First-principles data

| Formula | Symmetry | Functional | Result |
|---|---|---|---|
| CoSc2TiO6 | #146 | HSE06 hybrid DFT | computed E_g (direct) 4.02 eV |
| NiRhIr2 | #119 | r2SCAN meta-GGA | colour parameter L* 90; CIELAB a* -1; color parameter b* 1; CIELAB chroma 1 |
| Sr2MgPt4Sn3 | P-4m2 | r2SCAN meta-GGA | zz component of the Sr electric-field-gradient tensor in its principal axis system 1.26 ×10²¹ V/m²; Sr quadrupolar asymmetry parameter η_Q 0.64; magnitude of C_Q(Sr) 9.31 MHz; highest zero-field quadrupole resonance frequency of the Sr nuclei 1.50 MHz; zz component of the Mg electric-field-gradient tensor in its principal axis system 0.96 ×10²¹ V/m²; Mg quadrupolar asymmetry parameter η_Q 0.00 |
| Y2Ga7 | P-3m1 | r2SCAN meta-GGA | Y 4d partial density of states at the Fermi level per eV per Y atom 0.40; Ga 4s partial density of states at the Fermi level per eV per Ga atom 0.065; Ga 4p partial density of states at the Fermi level per eV per Ga atom 0.17 |